DFT results

[HSEsol] AlIn₂NAs₂(100) slab (I4̄m2), 7.9 Å thick film: VBM depth below vacuum = 5.07 eV
[r2SCAN+SOC] Pt2GeSi (Pmc21), neutral Pt vacancy (site 2 of 4), 32-atom cell, from the pure elements (remark: doubtful: it includes the strain energy of another functional's geometry): E_f = 1.35 eV
[SCAN] Al₂InB₃N₆ (Cm), neutral native B interstitial, relative to the pure elements, supercell of 36 atoms (remark: doubtful: it includes the strain energy of another functional's geometry): E_f = 2.17 eV
[DFT (r2SCAN)] Ag₃ICl₂Br₆ (C2/m): volume per atom = 29.5 Å^3/atom
[hybrid DFT (HSE06)] In5AlAs3Sb3 (Amm2): density of states within about 0.4 eV of the Fermi energy = 0.289 states/eV per atom
[hybrid DFT (HSE06)] L12 GaPu₃ (remark: not the ground state): theoretical VBM–CBM gap = 0.00 eV
[DFT (PBEsol)] Cu₄MgP₂, thin film exposing the (001) face, roughly 9 angstroms thick, using the ordered phase's crystallographic axes, outermost magnesium atoms replaced by cadmium: workfunction = 4.76 eV
[DFT-LDA] FeN₄(110) slab (P1̄), 7.1 Å thick film: magnetic moment = 0.24 Bohr magnetons per atom